DFT results

With LAK on r2SCAN geometries, we obtain for a Zn atom (neighbours O at 1.95, 1.97 and 2.06 Å; nearest metal Zn at 2.70 Å; 1.8 Å from the defect) at an O vacancy (charge +1; the missing O was bonded to 1 Ga and 2 Zn; nearest metals Zn at 1.5 Å, Zn at 1.8 Å, Ga at 2.9 Å, Zn at 3.0 Å and Zn at 3.5 Å) in amorphous gallium-zinc oxide (1:5 Ga:Zn) (remark: a learned potential made the glass; it may ionize in a larger cell; this form is never the stable one in HSE06) an atomic s spin population ρs in the PAW sphere of 0.034 electrons, a spin-up minus spin-down p occupancy of the atom's PAW sphere of 0.025 electrons and a local d spin magnetization in the PAW sphere of 0.028 electrons.
Calculations on a Zn atom (neighbours O at 1.95, 1.99, 2.03 and 2.06 Å; H at 1.72 Å; nearest metal Zn at 2.84 Å; 1.72 Å from the defect) at interstitial H (charge 0; as H on metal; nearest metals Zn at 1.7 Å, Zn at 1.9 Å, Zn at 2.7 Å, In at 3.0 Å and Zn at 3.1 Å) in amorphous InGaZnO_x (In/Ga/Zn molar ratio 3/1/2) with LAK on r2SCAN geometries (remark: a learned potential made the glass; the structure isn't a minimum in HSE06; this form is never the stable one in HSE06) yield an atomic s spin population ρs in the PAW sphere of 0.000 electrons, a spin-up minus spin-down p occupancy of the atom's PAW sphere of 0.005 electrons and a local d spin magnetization in the PAW sphere of 0.074 electrons.
With LAK on r2SCAN geometries, we obtain for an H atom (neighbours Ga at 1.64 Å (which has 4 O), Zn at 1.78 Å (3 O); nearest O at 2.79 and 2.82 Å) at an O vacancy holding two H (charge +1; as one H on metal and a hydroxyl; the missing O was bonded to 1 In, 1 Ga and 1 Zn; nearest metals Ga at 1.7 Å, Zn at 2.0 Å, Zn at 2.9 Å, In at 3.0 Å and In at 3.6 Å) in amorphous InGaZnO4 of low density (5.24 g/cm³) (remark: a learned potential made the glass) an atomic s spin population ρs in the PAW sphere of 0.002 electrons.
With HSE06 on r2SCAN geometries, we obtain for a Ga atom (neighbours O at 1.85, 1.89, 1.95 and 2.32 Å; nearest metal Ga at 2.89 Å; 2.04 Å from the defect) with the most spin in its sphere at an O vacancy holding one H (charge 0; as H on metal; the missing O was bonded to 3 Ga; nearest metals Ga at 1.6 Å, Ga at 2.0 Å, Ga at 2.1 Å, Ga at 3.3 Å and Ga at 3.4 Å) in non-crystalline Ga2O3 (remark: a learned potential made the glass; this form is never the stable one in HSE06) an atomic s spin population ρs in the PAW sphere of 0.095 electrons, a spin-up minus spin-down p occupancy of the atom's PAW sphere of 0.085 electrons and a local d spin magnetization in the PAW sphere of 0.014 electrons.
With HSE06 on r2SCAN geometries, we obtain for a Ga atom (neighbours O at 1.83, 1.85 and 1.86 Å; nearest metal Ga at 3.02 Å; 1.81 Å from the defect) at an O vacancy (charge +1; the missing O was bonded to 2 Ga and 1 Zn; nearest metals Ga at 1.8 Å, Ga at 1.9 Å, Zn at 2.7 Å, Ga at 3.5 Å and Zn at 3.6 Å) in amorphous InGaZnO_x (In/Ga/Zn molar ratio 1/3/2) (remark: a learned potential made the glass; this form is never the stable one in HSE06) an atomic s spin population ρs in the PAW sphere of 0.044 electrons, a spin-up minus spin-down p occupancy of the atom's PAW sphere of 0.077 electrons and a local d spin magnetization in the PAW sphere of 0.013 electrons.